Calculated properties

an O vacancy in amorphous In-Ga oxide (In:Ga = 2:1) (180-atom sample no. 3, Fermi level at the conduction band minimum, against ½O2) was studied in r2SCAN meta-GGA (remark: a learned potential made the glass; not checked against measurements), where its ΔE_f of the most stable configuration among the sites, q = +2 equals 1.17 eV and its ΔE_f of the most stable configuration among the sites, q = 0 equals 2.15 eV.

Within HISS, missing oxygen atom in amorphous Ga-Zn oxide with an Ga-to-Zn atomic ratio of 1:5 (150-atom sample no. 3, Fermi level at the conduction band minimum, against ½O2) (remark: a learned potential made the glass; not checked against measurements) is found to have a ΔE_f of the most stable configuration among the sites, q = +2 of 4.19 eV and a ΔE_f of the most stable configuration among the sites, q = 0 of 2.83 eV.

Within DD-PBE0, interstitial H in amorphous In-Zn oxide (In:Zn = 1:3) (153-atom sample no. 2, Fermi level at the conduction band minimum, against ½H2) (remark: a learned potential made the glass; not checked against measurements) is found to have a ΔE_f of the most stable configuration among the sites, q = +1 of -1.14 eV and a lowest formation energy over sites at charge -1, considering only hydride configurations at -1 of 0.71 eV.

H_i in low-density a-InGaZnO4 (ρ = 5.53 g/cm³) (168-atom sample no. 8, Fermi level at the conduction band minimum, against ½H2) was studied in DD-PBE0 (remark: a learned potential made the glass; not checked against measurements), where its ΔE_f of the most stable configuration among the sites, q = +1 equals -0.61 eV and its lowest formation energy over sites at charge -1, considering only hydride configurations at -1 equals -0.06 eV.